Computed values

Within vdW-DF2, a neutral H interstitial in InGaBP3 in Cm (36-atom cell) is found to have a net spin magnetic moment per cell of 0.996 μB and a maximum atom-resolved spin moment of 0.306 μB.

Within DFT (r2SCAN), a molybdenum-for-niobium substitution (Mo(Nb)) in Cu3Nb2O8 in P-1 (1 in every 4 substituted) (remark: not the ground state) is found to have a net spin magnetic moment per cell of 5 μB and a maximum atom-resolved spin moment of 0.661 μB.

Bi substituting for Ca in CaWO4 in I41/a (25% Bi) was studied in DFT (PBEsol), where its net spin magnetic moment per cell equals 1 μB and its maximum atom-resolved spin moment equals 0.164 μB.

BGe5N8 in P1 (near pair) was studied in DFT (PBEsol) (remark: doubtful: the moment doesn't fit the electron count, so bands are partly filled on this k-mesh), where its net spin magnetic moment per cell equals 1.5 μB and its maximum atom-resolved spin moment equals 0.315 μB.

A neutral missing magnesium atom (Va(Mg)) (site 1 of 3) in Mg5VO6 in C2/m (supercell of 36 atoms) was studied in TASK, where its net spin magnetic moment per cell equals 6.991 μB and its maximum atom-resolved spin moment equals 2.352 μB.

A selenium-for-chlorine substitution (Se(Cl)) in Eu2H3Cl in P-3m1 (1 in every 4 substituted) was studied in DFT (r2SCAN), where its net spin magnetic moment per cell equals 55 μB and its maximum atom-resolved spin moment equals 6.696 μB.

Within r²SCAN+rVV10, an oxygen-for-nitrogen substitution (O(N)) in BZrN2Cl in I-4m2 (1 in every 10 substituted) is found to have a net spin magnetic moment per cell of 1 μB and a maximum atom-resolved spin moment of 0.275 μB.

Ga substituting for Ge in Na2GeS3 in P21/c (12.5% Ga) was studied in DFT (r2SCAN), where its net spin magnetic moment per cell equals 1 μB and its maximum atom-resolved spin moment equals 0.362 μB.